First-principles data

Formula  Space group  System  Theory  Cubic forces at classical thermal displacements percent of harmonic  Four phonon percent of heat carrying phonons scattering  Tunnelling percent of conductivity
Fr2TcCl6  Fm-3m  at 300 K  r2SCAN+rVV10  22  19  7